Simulation summary

compound & case & theory & remark & result \\
\hline
graphene with an adsorbed Bi_6 cluster & lowest form found, unreacted with the surface & rev-vdW-DF2 & the same calculation in r2SCAN+rVV10 missed its lab check & binding energy per atom against isolated adatoms (positive if bound) 2.14 eV; energy to detach one atom as an isolated adatom 2.66 eV; binding energy per atom against free atoms (positive if bound) 2.32 eV; energy to split into adsorbed clusters of 4 and 2 atoms 1.20 eV; energy to split into adsorbed clusters of 3 and 3 atoms 2.56 eV \\
Ag in place of one Ru atom 3.9 Å below the stepped Ru(10-15) surface & - & rev-vdW-DF2 & - & height of Ag above the clean surface's top atoms -3.85 Å; displacement of Ag from the lattice site 0.04 Å; distance from Ag to the nearest Ru 2.69 Å; Bader charge of Ag -0.12 e; largest displacement of a host atom 0.12 Å \\
pair of neutral Ba and W atoms in vacuum & lowest electronic state found, classical scattering by the repulsive part of the potential, by centre-of-mass energy & scalar-relativistic r²SCAN & not checked against measurements & momentum-transfer cross section (at 100 eV) 5.74 Å²; momentum-transfer cross section (at 300 eV) 3.76 Å²; momentum-transfer cross section (at 1000 eV) 2.17 Å²; momentum-transfer cross section (at 3000 eV) 1.22 Å² \\
low quartz (SiO2) & complex of a fluorine-for-oxygen substitution and a germanium-for-silicon substitution, charge -1, atom: Si with 3 O at 1.65 to 1.70 Å, 1 F at 1.69 Å and 1 Ge at 2.50 Å, 1.3 Å from the defect & HSE06 ΔSCF on r²SCAN geometries & such values missed their lab check; the frozen core may make Si's shifts 10 to 20% too large & core-level Si 2p binding-energy shift (relative to the perfect crystal) -1.31 eV \\
wurtzite-type AlN with boron on 25% of the cation sites, filling adjoining basal planes sequentially & stress-free, Al36B12N48 cell & DFT-PBEsol & - & static permittivity perpendicular to c (at fixed strain) 8.57; static permittivity along c (at fixed strain) 9.56 \\
H-covered GaN(0001) with a 2×2 N-adatom reconstruction & reaction CH3(g) + H* → CH4(g) (abstraction by a radical) at a surface N adatom, 1.05 nm² cell & rev-vdW-DF2//r²SCAN+rVV10 & not checked against measurements & reaction energy (from the separated reactants to the separated products) 0.04 eV; reaction energy (from the separated reactants to the adsorbed products, before desorption) -0.05 eV; desorption energy of the gaseous product 0.09 eV \\
pair of neutral H and Fe atoms in vacuum & lowest electronic state found, positive if the Fe end is positive & scalar-relativistic r²SCAN & - & dipole moment (0.05 Å apart) 0.34 D; dipole moment (0.07 Å apart) 0.43 D; dipole moment (0.1 Å apart) 0.42 D; dipole moment (0.125 Å apart) 0.22 D; dipole moment (0.15 Å apart) 0.20 D; dipole moment (0.2 Å apart) 0.21 D \\
formation of the Si(CF3)Cl2⁺/Cl⁻ ion pair in electron collisions with free Si(CF3)Cl3 molecules & - & CCSD(T)//ωB97X-D3(BJ) & not checked against measurements & thermochemical threshold energy at 0 K 9.47 eV \\
gaseous ScCl⁺ & doublet, cation of: scandium monochloride & ωB97X-D3(BJ) & - & zero-point energy 0.030 eV; harmonic wavenumber 491 cm-1 \\
amorphous indium gallium oxide with an atomic In:Ga ratio of 1:5 & O atom (bonded to 4 Ga at 1.87 to 2.09 Å), defect-free, quenched sample 2 & HSE06 on r²SCAN geometries & such values missed their lab check; a learned potential made the glass & quadrupole coupling C_Q of ¹⁷O 2.37 MHz \\
corundum (Al2O3) & complex of a germanium-for-aluminum substitution and a silicon-for-aluminum substitution, charge 0, atom: O with 1 Si at 1.82 Å, 2 Al at 1.84 to 1.89 Å and 1 Ge at 2.37 Å, 1.8 Å from the defect & PBEsol ΔSCF on r²SCAN geometries & such values missed their lab check & core-level O 1s binding-energy shift (relative to the perfect crystal) -0.21 eV \\
rock salt AlN with In on 25% of the cation sites & stress-free, one quasi-random Al36In12N48 cell & DFT (LDA) & the same calculation in r2SCAN+rVV10 missed its lab check & energy relative to the wurtzite phase 445.0 meV per formula unit \\
the aqueous cleavage of the Si-C bond of SiF3-CH3 (a cluster model of a low-k organosilicate) by acid hydrolysis with H3O⁺ & 3 further explicit waters, etchant at 1 mol/L, associative path & PBE0-D3(BJ)/SMD//B3LYP-D4 & this method missed its lab check; probably too high, as the hydronium must stay beside the bond & Gibbs energy of the reactant complex relative to the separated reactants (25 °C) 35.5 kJ/mol; Gibbs energy of the first transition state relative to the separated reactants (Si-O forms and H transfer, 25 °C) 104.3 kJ/mol; Gibbs energy of the first intermediate relative to the separated reactants (adduct, 25 °C) 81.2 kJ/mol; Gibbs energy of the second transition state relative to the separated reactants (Si-O forms and H transfer, 25 °C) 135.3 kJ/mol; Gibbs energy of the second intermediate relative to the separated reactants (adduct, 25 °C) 109.1 kJ/mol; Gibbs energy of the third intermediate relative to the separated reactants (adduct, 25 °C) 66.9 kJ/mol \\
gaseous SiMeCl & name: chloro(methyl)silicon & CCSD(T)//ωB97X-D3(BJ) & - & adiabatic electron affinity 0.83 eV \\
pair of neutral Al and Kr atoms in vacuum & lowest electronic state found, relative to the separate atoms & scalar-relativistic PBE0 & not checked against measurements & interaction energy (0.2 Å apart) 8888.4 eV; interaction energy (0.25 Å apart) 5553.2 eV; interaction energy (0.3 Å apart) 3619.0 eV; interaction energy (0.35 Å apart) 2464.6 eV; interaction energy (0.4 Å apart) 1752.3 eV; interaction energy (0.45 Å apart) 1293.6 eV \\
gaseous SiCl & - & ωB97M-V//PBE0-D3(BJ) & - & ground-state spin multiplicity 2 \\